* Co3Cr4(PO4)6 [P-1]: DFT-HSE06 computed VBM–CBM gap 4.0 eV